Calculated properties

Within HSE06-D3//r²SCAN+rVV10, tBuNH2 adsorbed on α-cristobalite SiO2(101) with 4.9 single silanols per nm² (undissociated, 0.61 molecules/nm²) (remark: the same calculation in r2SCAN+rVV10 missed its lab check) is found to have an E_slab+ads − E_slab − E_ads,free of -0.98 eV. Within rev-vdW-DF2//r²SCAN+rVV10, ClF3 on hydroxylated monoclinic ZrO2(-111) with 4.5 bridging OH per nm² (undissociated, 0.75 molecules/nm²) (remark: not checked against measurements; at best metastable, as a reacted form is lower in r2SCAN+rVV10) is found to have an E_slab+ads − E_slab − E_ads,free of -1.57 eV. clean beta-phase Ga2O3(010) substrate after HCOOH adsorption (undissociated, 0.73 molecules/nm²) was studied in RPBE-D3//r²SCAN+rVV10 (remark: the surface is metastable, as it has a lower form; at best metastable, as a reacted form is lower in r2SCAN+rVV10; a bond of the surface opens), where its E_slab+ads − E_slab − E_ads,free equals -1.57 eV. Within optB88-vdW//rev-vdW-DF2, H2O adsorbed on Rh(111) precovered with 6.0 Cl per nm² (1.01 nm² cell) (remark: the same calculation in rev-vdW-DF2 missed its lab check on clean surfaces) is found to have a chemisorption or physisorption energy (negative if bound) of -0.72 eV and a ΔE_ads relative to the clean surface (positive = weaker adsorption) of -0.20 eV. Within RPA+rSE@PBEsol//r²SCAN+rVV10, AlMe3 adsorbed on amorphous Al2O3 with 7.2 OH per nm² (coverage 0.90 per nm², intact) (remark: not checked against measurements; one small patch, and a learned potential made the glass; counts from the monomer, though the vapour can be largely dimers; the surface is metastable, as it has a lower form; at best metastable, as a reacted form is lower in r2SCAN+rVV10; a bond of the surface opens) is found to have an E_slab+ads − E_slab − E_ads,free of -1.80 eV. Within ωB97M-V//r²SCAN+rVV10, O3 on fluorinated wurtzite ZnO(10-10) with 11.9 F/nm² (undissociated, 0.75 molecules/nm²) (remark: not checked against measurements; the surface is metastable, as it has a lower form) is found to have an E_slab+ads − E_slab − E_ads,free of -0.31 eV. fluorinated m-HfO2(-111) (18.3 F/nm²) with adsorbed MoO2Cl2 (undissociated, 0.76 molecules/nm²) was studied in ωB97M-V//r²SCAN+rVV10 (remark: not checked against measurements; the surface is metastable, as it has a lower form; a bond of the surface opens), where its E_slab+ads − E_slab − E_ads,free equals -1.05 eV. Within rev-vdW-DF2//r²SCAN+rVV10, the AlCl3/InP(110) adsorption system with a bare substrate (undissociated, 0.68 molecules/nm²) (remark: the same calculation in r2SCAN+rVV10 missed its lab check; counts from the monomer, though the vapour can be largely dimers) is found to have an E_slab+ads − E_slab − E_ads,free of -2.13 eV. Within rev-vdW-DF2//r²SCAN+rVV10, SiH3 on Si(100)-(2×1) bearing an OH–H pair on every dimer in the same-side (non-alternating) arrangement along the row (undissociated, 0.85 molecules/nm²) (remark: not checked against measurements; at best metastable, as a reacted form is lower in r2SCAN+rVV10; a bond of the surface opens) is found to have an E_slab+ads − E_slab − E_ads,free of -0.84 eV. Within optB88-vdW//rev-vdW-DF2, the SiHCl3 adsorbate on the Si termination of HfSi(210) (axis convention b < c < a) (remark: the same calculation in rev-vdW-DF2 missed its lab check; some starts fell apart, so it may be short-lived) is found to have a chemisorption or physisorption energy (negative if bound) of -1.68 eV and an energy of formation from HCl(g), SiH4(g) and H2(g) of -4.18 eV. atomic S adsorbed on a free monolayer of MoS2 (coverage 0.72 per nm²) was studied in HSE06-D3//r²SCAN+rVV10 (remark: not checked against measurements), where its E_slab+ads − E_slab − E_ads,free equals -2.08 eV. CH3OH adsorbed on the Si-terminated NbSi2(10-12) surface was studied in optB88-vdW//rev-vdW-DF2 (remark: the same calculation in rev-vdW-DF2 missed its lab check), where its chemisorption or physisorption energy (negative if bound) equals -0.63 eV and its energy of formation from CH4(g), H2O(g) and H2(g) equals 0.52 eV. Within r²SCAN+rVV10//rev-vdW-DF2, CO2 adsorbed on Ru(0001) with a precoverage of 5.9 CO nm⁻² (1.02 nm² of surface per periodic cell) (remark: the same calculation in rev-vdW-DF2 missed its lab check on clean surfaces) is found to have a chemisorption or physisorption energy (negative if bound) of -0.62 eV and a ΔE_ads relative to the clean surface (positive = weaker adsorption) of 0.13 eV. Within rev-vdW-DF2, Si3H8 adsorbed on Si-terminated tetragonal MoSi2(112) precovered with 16.9 Si per nm² (1.24 nm² cell) (remark: this method missed its lab check on clean surfaces; the surface itself rearranges; the layer rearranges into a lower form than its reference; the layer has a lower arrangement that the search missed) is found to have a chemisorption or physisorption energy (negative if bound) of -0.64 eV and a ΔE_ads relative to the clean surface (positive = weaker adsorption) of -0.10 eV. Within r²SCAN+rVV10//rev-vdW-DF2, SiHCl3/Mo(111) (remark: the same calculation in rev-vdW-DF2 missed its lab check; some starts fell apart, so it may be short-lived) is found to have a chemisorption or physisorption energy (negative if bound) of -0.84 eV and an energy of formation from HCl(g), SiH4(g) and H2(g) of -3.37 eV. Within RPBE-D3//r²SCAN+rVV10, H2O adsorbed on Ge(110)-(1×1)-H with monolayer H termination of the top Ge atoms (undissociated, 0.74 molecules/nm²) (remark: not checked against measurements) is found to have an E_slab+ads − E_slab − E_ads,free of -0.13 eV. CH3CHO/W(110) was studied in optB88-vdW//rev-vdW-DF2 (remark: the same calculation in rev-vdW-DF2 missed its lab check), where its chemisorption or physisorption energy (negative if bound) equals -2.15 eV and its energy of formation from CH4(g), H2O(g) and H2(g) equals 0.34 eV. PH3 adsorbed on GaN(0001), with NH2 on three in four of the top Ga atoms and NH3 on the rest (coverage 0.95 per nm², intact) was studied in r²SCAN+rVV10 (remark: not checked against measurements; the slab has an unscreened polarization field), where its E_slab+ads − E_slab − E_ads,free equals -0.23 eV. Within rev-vdW-DF2, Ni(CO)4 on Al/Ni-terminated NiAl(110) with 4.3 preadsorbed CO per nm² (0.94 nm² of surface per periodic cell) (remark: this method missed its lab check on clean surfaces; an adsorbed state may be short-lived; it may split as it lands) is found to have a chemisorption or physisorption energy (negative if bound) of -0.43 eV and a ΔE_ads relative to the clean surface (positive = weaker adsorption) of 0.12 eV. Within ωB97M-V//r²SCAN+rVV10, the ZrCl4/MgO(100) adsorption system with a bare substrate (undissociated, 0.71 molecules/nm²) (remark: not checked against measurements; a bond of the surface opens) is found to have an E_slab+ads − E_slab − E_ads,free of -2.56 eV. acetylacetone (enol) adsorbed on fluorinated rutile TiO2(110), with 5.2 terminal F and 5.2 bridging F per nm² (undissociated, 0.87 molecules/nm²) was studied in RPBE-D3//r²SCAN+rVV10 (remark: not checked against measurements; the gap nearly closes, so it's sensitive to the cell and method; depends on the slab's thickness; the surface is metastable, as it has a lower form), where its E_slab+ads − E_slab − E_ads,free equals -0.54 eV. SiH2Cl2 adsorbed on the bare a-InGaZnO4 surface (a = amorphous) (undissociated, 0.86 molecules/nm²) was studied in ωB97M-V//r²SCAN+rVV10 (remark: not checked against measurements; one small patch, and a learned potential made the glass; at best metastable, as a reacted form is lower in r2SCAN+rVV10), where its E_slab+ads − E_slab − E_ads,free equals -0.99 eV. Within r²SCAN+rVV10//rev-vdW-DF2, RhH(PF3)4 on the Al/Rh-terminated (110) surface of RhAl (remark: the same calculation in rev-vdW-DF2 missed its lab check) is found to have a chemisorption or physisorption energy (negative if bound) of -0.72 eV and a formation energy referenced to solid Rh and gas-phase HF, PH3 and H2 of -9.08 eV. Within r²SCAN+rVV10//rev-vdW-DF2, NO on the Si-terminated (111) surface of CoSi2 precovered with 2.7 O/nm² (1.12 nm² of surface per periodic cell) (remark: the same calculation in rev-vdW-DF2 missed its lab check on clean surfaces; the surface itself rearranges) is found to have a chemisorption or physisorption energy (negative if bound) of -2.34 eV and a ΔE_ads relative to the clean surface (positive = weaker adsorption) of -0.65 eV.